Calculated properties

r²SCAN predicts that Ta3Al (space group Pm-3n) has a D_calc of 13.61 g/cm3, an energy relative to competing phases of 76 meV atom⁻¹, an atomization energy per atom of 7.02 eV/atom and an electronic DOS g(EF) of 1.35 per eV per atom.
rev-vdW-DF2 gives trigonal Pt3TeSe2 (space group P-3m1, #164) a D_calc of 11.55 g/cm3, an energy relative to competing phases of 40 meV atom⁻¹ and an electronic DOS g(EF) of 0.55 per eV per atom.
r²SCAN gives hexagonal LaSi2 (space group P6/mmm, #191) a D_calc of 4.98 g/cm3, an energy relative to competing phases of 33 meV atom⁻¹, an atomization energy per atom of 5.09 eV/atom and an electronic DOS g(EF) of 0.69 per eV per atom. Experiment gives LaSi2 (ThSi2 type, I41/amd) a density of 5.17 g/cm³.
r²SCAN gives tetragonal La3Mg (space group P4/mmm, #123) a D_calc of 5.20 g/cm3, an energy relative to competing phases of 4 meV atom⁻¹, an atomization energy per atom of 3.45 eV/atom and an electronic DOS g(EF) of 0.87 per eV per atom.
r²SCAN predicts that hexagonal CaCu2Si (space group P63/mmc, #194) has a D_calc of 4.58 g/cm3, an energy relative to competing phases of -4 meV atom⁻¹, an atomization energy per atom of 3.98 eV/atom and an electronic DOS g(EF) of 0.30 per eV per atom.
r2SCAN+rVV10 gives tetragonal ThBiSb (space group I4/mmm, #139) a D_calc of 10.13 g/cm3, an energy relative to competing phases of 16 meV atom⁻¹, an atomization energy per atom of 4.72 eV/atom and an electronic DOS g(EF) of 0.30 per eV per atom.
r2SCAN+U gives monoclinic Na5Mn2AlF12 (space group P21/c, #14) a D_calc of 3.30 g/cm3 and an energy relative to competing phases of 29 meV atom⁻¹.
r²SCAN predicts that orthorhombic Na2MnO2 (space group Immm, #71) has a D_calc of 3.42 g/cm3 and an atomization energy per atom of 3.91 eV/atom.
r²SCAN predicts that Cs2SnP2 (space group Ibam) has a D_calc of 3.93 g/cm3, an energy relative to competing phases of 13 meV atom⁻¹ and an atomization energy per atom of 2.79 eV/atom.
r2SCAN+U predicts that tetragonal TlCuO (space group I41/a, #88) has a D_calc of 8.19 g/cm3 and an energy relative to competing phases of 23 meV atom⁻¹.
r²SCAN predicts that orthorhombic Cu3NiPd2O6 (space group Pmna, #53) has a D_calc of 6.97 g/cm3 and an atomization energy per atom of 4.25 eV/atom.
r2SCAN+rVV10 gives rhombohedral AlIrSe3 (space group R3m, #160) a D_calc of 6.86 g/cm3 and an atomization energy per atom of 4.51 eV/atom.
r²SCAN predicts that cubic ScPdHg2 (space group Fm-3m, #225) has a D_calc of 12.15 g/cm3, an energy relative to competing phases of 88 meV atom⁻¹, an atomization energy per atom of 2.72 eV/atom and an electronic DOS g(EF) of 0.58 per eV per atom.
r²SCAN gives B1 YN a D_calc of 5.82 g/cm3 and an atomization energy per atom of 6.42 eV/atom. In experiments on it, the density is 5.87 g/cm³ (cubic) and the cohesive energy is 1197 kJ/mol (heats of formation).
r²SCAN predicts that CsCo4Te4 (space group C2/m) has a D_calc of 6.04 g/cm3, an atomization energy per atom of 3.39 eV/atom and an electronic DOS g(EF) of 0.09 per eV per atom.
r²SCAN gives monoclinic K3Bi2V3O12 (space group C2/c, #15) a D_calc of 4.62 g/cm3, an energy relative to competing phases of -22 meV atom⁻¹ and an atomization energy per atom of 5.05 eV/atom.
r²SCAN gives trigonal GaSiO3 (space group P-31m, #162) a D_calc of 4.24 g/cm3, an energy relative to competing phases of 59 meV atom⁻¹ and an atomization energy per atom of 5.67 eV/atom.
r2SCAN+U predicts that orthorhombic CuMn2P2N5 (space group Cmc21, #36) has a D_calc of 4.74 g/cm3.
r²SCAN gives LuBi3O6 (space group R-3) a D_calc of 8.83 g/cm3, an energy relative to competing phases of 67 meV atom⁻¹ and an atomization energy per atom of 4.68 eV/atom.
r²SCAN gives alpha-alane (AlH3) a D_calc of 1.49 g/cm3 and an energy relative to competing phases of -65 meV atom⁻¹. Experimentally, AlH3 (R-3c) has a density of 1.477 g/cm³ (α).
r2SCAN+rVV10 predicts that tetragonal In2Al2SnTe4 (space group P-4, #81) has a D_calc of 5.03 g/cm3 and an atomization energy per atom of 3.30 eV/atom.
r²SCAN predicts that hexagonal ReSi2 (space group P6222, #180) (ISPIN = 1) has a D_calc of 10.25 g/cm3, an atomization energy per atom of 5.68 eV/atom and an electronic DOS g(EF) of 0.292 per eV per atom. When ReSi2 (phase not stated) is measured, the density is 10.71 g/cm³ (X-ray).
r2SCAN+rVV10 predicts that orthorhombic B3ON2F (space group P212121, #19) has a D_calc of 2.21 g/cm3, an energy relative to competing phases of 19 meV atom⁻¹ and an atomization energy per atom of 6.58 eV/atom.
r²SCAN predicts that TiFeCo4Si2 (space group P4/mmm) has a D_calc of 7.25 g/cm3, an energy relative to competing phases of 15 meV atom⁻¹, an atomization energy per atom of 5.23 eV/atom and an electronic DOS g(EF) of 0.15 per eV per atom.
r2SCANh gives PtZn2Si (space group I-42d) a D_calc of 8.69 g/cm3 and an energy relative to competing phases of 510 meV atom⁻¹.
r²SCAN gives orthorhombic HgGaAsCl2 (space group Fddd, #70) a D_calc of 4.98 g/cm3, an energy relative to competing phases of 6 meV atom⁻¹ and an atomization energy per atom of 2.57 eV/atom.
r²SCAN gives hexagonal La3ZnTiS7 (space group P63, #173) a D_calc of 4.47 g/cm3, an energy relative to competing phases of 38 meV atom⁻¹ and an atomization energy per atom of 5.26 eV/atom.
r²SCAN predicts that Ca3N2 (space group Ia-3) has a D_calc of 2.66 g/cm3, an energy relative to competing phases of -63 meV atom⁻¹ and an atomization energy per atom of 4.12 eV/atom. In the lab, it shows a density of 2.67 g/cm³ (α, X-ray).
r2SCAN+rVV10 predicts that monoclinic Mg3Si(BO3)2(CO3)2 (space group C2, #5) has a D_calc of 3.13 g/cm3, an energy relative to competing phases of 135 meV atom⁻¹ and an atomization energy per atom of 6.06 eV/atom.
r2SCAN+rVV10 gives tetragonal BaTe3 (space group P-421m, #113) a D_calc of 6.14 g/cm3, an energy relative to competing phases of -9 meV atom⁻¹ and an atomization energy per atom of 3.49 eV/atom.
r²SCAN predicts that Mn10FeGe9N20 (space group I-4) has a D_calc of 5.48 g/cm3, an energy relative to competing phases of 15 meV atom⁻¹, an atomization energy per atom of 4.58 eV/atom and an electronic DOS g(EF) of 0.05 per eV per atom.
r²SCAN gives monoclinic Cs3SbF6 (space group P21, #4) a D_calc of 4.66 g/cm3, an energy relative to competing phases of 41 meV atom⁻¹ and an atomization energy per atom of 3.77 eV/atom.